* rhombohedral Bi(0001) surface, 7.8 Å thick layer: LDA (remark: doubtful) electronic density of states near the Fermi level (within about 0.2 eV) 0.108 states/eV per atom
* NaCrSe2(11-20) surface (R-3m), 5.7 Å thick layer: MACE-MPA-0 (machine-learned potential) surface energy σ 0.61 J m⁻²
* InI (Cmcm), nanosheet, 2-layer-thick film: HSE06@PBE electron affinity χ 2.89 eV
* Bi3GaO6 (R3): WC hole effective mass mh* harmonically averaged over directions 1.449 m_0
* SiGe(100) surface (I-4m2), 7.8 Å slab, dangling bonds saturated with H: PBE0@PBE IP 5.28 eV
* CdZnSe2 (R3m): PBE atomic volume 26.6 Å^3/atom
* LuInO3 (R-3): RPBE atomic volume 14.2 Å^3/atom
* Na3LiNb4O12 (R3): SevenNet-l3i5 (machine-learned potential) aggregate shear-wave velocity VS 2.464 km/s, Debye temperature (elastic) 357.8 K